{"compound": "Al3BN4", "space_group": "P63mc", "method": "rev-vdW-DF2", "remark": "doubtful: it includes the strain energy of another functional's geometry", "ΔH_mix relative to AlN (P63mc) and BN (P63mc) [meV atom⁻¹]": 170.9}